With PBEsol, we obtain for WCeSr$_2$S$_6$ in P4/mmm (at a pressure of 2 GPa) a volume strain ε$_V$ of -2.669 %.